First-principles data

Br4 Cl1 Cs1 La2 (C2/m, No. 12) by HSE06+D3 → computed least direct gap 0.76 eV, density 5.13 g/cm³, energy above competing phases 64 meV/atom
dicesium disulfide (Immm, No. 71) by G0W0@r2SCAN, before the exciton → computed band gap by G0W0, before the exciton 3.92 eV